First-principles data

Formula & Space group & Case & Functional & Energy relative to the unstrained cell [meV/atom] & Mean in-plane stress, positive in tension [GPa] \\
\hline
ordered In$_{0.75}$Ga$_{0.25}$N & Pm & (001) in-plane biaxial strain of +0.75% & DFT-PBE & 1.120 & 1.690 \\
ordered BaZr$_{0.5}$Ti$_{0.5}$O$_{3}$ & Fm-3m & (110) in-plane biaxial strain of +1.6% & rigid-ion Morse (force field) & 6.918 & 4.936 \\
SrCdZnAs$_{2}$ & P3m1 & (0001) in-plane biaxial strain of +2% & r²SCAN+D4 & 6.793 & 2.190 \\
ScAlN2 & P-3m1 & +1.5% biaxial strain in the (0001) plane & DFT-PBEsol & 7.287 & 7.993 \\